LDA predicts that WRhCd2 [Fm-3m] (on the lattice of MnRhCd2) has a density of electronic states g(E) within roughly 0.2 eV on either side of the Fermi level of 1.968 states/eV per atom and a mean Fermi speed of 1.549 10⁵ m/s.
PBEsol predicts that AuInSn2 [No. 99] (remark: doubtful: the k-mesh, or the interpolation on it, may be too coarse) has a density of electronic states g(E) within roughly 0.2 eV on either side of the Fermi level of 0.463 states/eV per atom and a mean Fermi speed of 8.027 10⁵ m/s.